First-principles data

- sinoite (Si2ON2), molybdenum atom occupying a silicon lattice site: DFT (r2SCAN) Bader charge of the Mo atom (defect charge +2) 2.51 e, Bader charge of the Mo atom (defect charge +1) 2.28 e, Bader charge of the Mo atom (defect charge 0) 2.03 e, Bader charge of the Mo atom (defect charge -2) 1.52 e, Bader charge of the Mo atom (defect charge -3) 1.40 e
- pair of neutral Fe and Pb atoms in vacuum, ΔE = E_pair − ΣE_atom, lowest electronic state identified: scalar-relativistic r2SCAN (remark: not checked against measurements) interaction energy (0.35 Å apart) 7642.8 eV, interaction energy (0.4 Å apart) 5217.6 eV, interaction energy (0.45 Å apart) 3689.8 eV, interaction energy (0.5 Å apart) 2672.0 eV, interaction energy (0.6 Å apart) 1436.2 eV, interaction energy (0.7 Å apart) 802.8 eV
- H-passivated Si(100)-2×1 with each dimer atom bonded to one H, reaction Si-H* + Si3H8 → Si-SiH3* + SiH3(SiH3), A = 1.18 nm², P = 10 Pa: transition-state theory on rev-vdW-DF2//r2SCAN+rVV10 (remark: this method missed its lab check on sticking probabilities) Arrhenius activation energy of the reaction from the adsorbed state (250 °C) 2.08 eV, log10 of the rate constant of the reaction from the adsorbed state in s⁻¹ (250 °C) -7.3, log10 of the reverse rate constant in s⁻¹ (250 °C) -8.5, log10 of the reaction probability per collision (250 °C) -21.0
- a-InGaZnO4 at a low density of 4.75 g/cm³, O atom (of those within 4 Å) whose 1s level changes most at an O vacancy (charge +2): LAK on r2SCAN geometries (remark: such values missed their lab check; a learned potential made the glass; some sites aren't minima in HSE06; some sites include a lasting rearrangement of the glass) size of the quadrupole coupling C_Q of ¹⁷O (mean over 31 sites) 4.25 MHz, size of the quadrupole coupling C_Q of ¹⁷O (lowest of 31 sites) 1.43 MHz, size of the quadrupole coupling C_Q of ¹⁷O (highest of 31 sites) 6.34 MHz, scatter (1σ) of the size of the quadrupole coupling C_Q of ¹⁷O (over 31 sites) 1.46 MHz, size of the quadrupole coupling C_Q of ¹⁷O (mean over the 3 sites where it's bonded to 2 Ga and 1 Zn) 4.66 MHz, size of the quadrupole coupling C_Q of ¹⁷O (mean over the 4 sites where it's bonded to 2 In and 1 Ga) 4.77 MHz